{"formula": "F-Si(100)(2×1) with one Si-F bond on each dimer atom", "case": "one impact of a neutral 25 eV Kr atom, incident along the normal, aimed at a point 0.1 Å from the highest Si atom, on a line that passes 0.59 Å from F 1.5 Å above the top and 0.10 Å from Si at the top, slab at 0 K, depths below the host's highest atom, negative above it", "xc": "r2SCAN molecular dynamics", "remark": "one trajectory, not a mean", "ΔPE at 69.9 fs [eV]": 8.59, "ΔPE at 180.5 fs [eV]": 17.82, "ΔPE at 303.5 fs [eV]": 13.90, "ΔPE at 411.5 fs [eV]": 12.60, "ΔPE at 519.5 fs [eV]": 11.35, "ΔPE at 561.5 fs [eV]": 10.54}
{"formula": "rearranged form of bare monoclinic HfO2(001), then modified (O replaced by S: 2.8 per nm²)", "case": "recoil ejection of HfS from the surface, kick along the outward normal to the group HfS as a whole with ligands that it shared with its neighbours, which has 4 Hf-O, 1 Hf-S and 1 S-Hf bonds to the surface and whose Hf lies 1.16 Å below the highest atom, 1.06 nm² cell at 0 K, one trajectory after a recoil of 18.43 eV", "xc": "r2SCAN molecular dynamics", "ΔPE at 14.19 fs [eV]": 2.10, "ΔPE at 26.15 fs [eV]": 4.24, "ΔPE at 41.77 fs [eV]": 6.54, "ΔPE at 59.04 fs [eV]": 8.93, "ΔPE at 77.04 fs [eV]": 10.08, "ΔPE at 101.03 fs [eV]": 11.02}